Calculated properties

We ran ωB97M-V/SMD//B3LYP-D4 with no outer waters on [La(HO2)(OH)(H2O)6]⁺(aq) (distorted capped square antiprismatic, singlet, ligand bound by 1 O and 1 OH, protonated at coordinated O; ligand, in any protonation state: peroxide) and found that its Wiberg bond order from La to the ligand's O is 0.35, its Wiberg bond order from La to the ligand's OH is 0.20, its Wiberg bond order from La to hydroxide is 0.48, its lowest Wiberg bond order from La to water is 0.18 and its highest Wiberg bond order from La to water is 0.24.